DFT results

[r2SCAN] Li2IrPt (space group P-6m2): density = 12.44 g/cm³, cohesive energy = 4.43 eV/atom, states at Fermi level = 0.50 per eV per atom
[rev-vdW-DF2] Cs2Au2Cl5 (space group Cmmm): density = 4.75 g/cm³, energy above competing phases = 30 meV/atom, states at Fermi level = 0.06 per eV per atom
[r2SCAN] LuCd2 intermetallic (space group P6/mmm): density = 9.60 g/cm³, energy above competing phases = -16 meV/atom, cohesive energy = 2.45 eV/atom, states at Fermi level = 0.57 per eV per atom
[r2SCAN] SnWO4 (tin tungsten oxide) (space group Ama2): density = 7.37 g/cm³, cohesive energy = 5.73 eV/atom
[r²SCAN+rVV10] In2(CN2)3 (space group C2/m): density = 3.83 g/cm³, energy above competing phases = 21 meV/atom, cohesive energy = 5.25 eV/atom
[r2SCAN] ZrMnAs (zirconium manganese arsenide) (space group P-62m): density = 7.32 g/cm³, energy above competing phases = 26 meV/atom, cohesive energy = 4.79 eV/atom, states at Fermi level = 0.51 per eV per atom
[r2SCAN] Bi2LaO4Cl (space group P4/mmm): density = 7.61 g/cm³, energy above competing phases = -55 meV/atom, cohesive energy = 4.80 eV/atom
[PBEsol] B2 PdLu: density = 12.01 g/cm³, states at Fermi level = 0.54 per eV per atom
[r2SCAN] LaBiMoO6 (lanthanum bismuth molybdenum oxide) (space group Pcca): density = 6.83 g/cm³, cohesive energy = 5.66 eV/atom
[r²SCAN+rVV10] Sc3SnC (space group Pm-3m): density = 4.80 g/cm³, energy above competing phases = -124 meV/atom, cohesive energy = 5.67 eV/atom, states at Fermi level = 0.50 per eV per atom
[r²SCAN+rVV10] Nb4TaSb2Te2 (space group Cm): density = 9.01 g/cm³, energy above competing phases = 30 meV/atom, cohesive energy = 5.46 eV/atom, states at Fermi level = 0.52 per eV per atom
[r2SCAN] BeGa2O4 (beryllium gallium oxide) (space group P-3m1): density = 5.54 g/cm³, energy above competing phases = 77 meV/atom, cohesive energy = 5.24 eV/atom
[r²SCAN+rVV10] K2NaLuCl6 (potassium sodium lutetium chloride) (space group Fm-3m): density = 2.90 g/cm³, energy above competing phases = 38 meV/atom, cohesive energy = 3.95 eV/atom
[r2SCAN] Al2ZnGeO6 (space group R3): density = 5.27 g/cm³, energy above competing phases = 70 meV/atom, cohesive energy = 5.46 eV/atom
[HSE06+D3] 1T-PtSe2: density = 10.25 g/cm³ [measured: density = 9.53 g/cm³]
[r²SCAN+rVV10] CuHg2 intermetallic (space group P4/mmm): density = 12.86 g/cm³, energy above competing phases = 83 meV/atom, cohesive energy = 1.79 eV/atom, states at Fermi level = 0.34 per eV per atom
[r²SCAN+rVV10] HgI2O6 (space group P2_1): density = 6.40 g/cm³, cohesive energy = 2.67 eV/atom
[r2SCAN] GaCuSeS (space group I2_12_12_1): density = 5.04 g/cm³, energy above competing phases = 8 meV/atom, cohesive energy = 3.69 eV/atom
[r2SCAN] LaBN2 (space group R-3m): density = 4.39 g/cm³, cohesive energy = 6.40 eV/atom
[r2SCAN] Ga2Ca4As2S3 (space group P-3m1): density = 3.55 g/cm³, energy above competing phases = 15 meV/atom, cohesive energy = 4.28 eV/atom
[r2SCAN] CaMgCd2 intermetallic (space group Fm-3m): density = 5.02 g/cm³, energy above competing phases = 5 meV/atom, cohesive energy = 1.76 eV/atom, states at Fermi level = 0.52 per eV per atom
[r2SCAN] Tl4MoO5 (thallium molybdenum oxide) (space group I4): density = 8.87 g/cm³, energy above competing phases = 36 meV/atom, cohesive energy = 4.15 eV/atom
[r²SCAN+rVV10] SiClF2 (space group P-1): density = 2.23 g/cm³, energy above competing phases = 42 meV/atom, cohesive energy = 4.53 eV/atom
[vdW-DF3-opt2] Ag2I3Br4 (space group R-3m): density = 5.15 g/cm³, energy above competing phases = 22 meV/atom, states at Fermi level = 0.59 per eV per atom
[r2SCAN] GaLiKCsF6 (space group P4_2/mmc): density = 4.28 g/cm³, cohesive energy = 4.18 eV/atom
[r2SCAN] AgCuGa2O4 (silver copper gallium oxide) (space group R-3m): density = 6.81 g/cm³, energy above competing phases = 31 meV/atom, cohesive energy = 4.44 eV/atom
[r2SCAN] La2NiN2 (lanthanum nickel nitride) (space group I4/mmm): density = 7.11 g/cm³, energy above competing phases = -37 meV/atom, cohesive energy = 5.67 eV/atom, states at Fermi level = 0.18 per eV per atom
[r2SCAN] Pd5SnP (palladium tin phosphide) (space group P4/mmm): density = 10.37 g/cm³, cohesive energy = 4.43 eV/atom, states at Fermi level = 0.444 per eV per atom
[r2SCAN] ScNi3B (scandium nickel boride) (space group Pm-3m): density = 6.59 g/cm³, energy above competing phases = 114 meV/atom, cohesive energy = 5.24 eV/atom, states at Fermi level = 0.73 per eV per atom
[r2SCAN] ScPtGa (space group Pnma): density = 9.95 g/cm³, energy above competing phases = -69 meV/atom, cohesive energy = 5.33 eV/atom, states at Fermi level = 0.43 per eV per atom
[r2SCAN] ThIn intermetallic (space group Pnma): density = 9.48 g/cm³, cohesive energy = 4.56 eV/atom, states at Fermi level = 0.989 per eV per atom
[r2SCAN] MgNiZnSi (magnesium nickel zinc silicide) (space group P6_3mc): density = 5.19 g/cm³, energy above competing phases = 50 meV/atom, cohesive energy = 3.42 eV/atom, states at Fermi level = 0.38 per eV per atom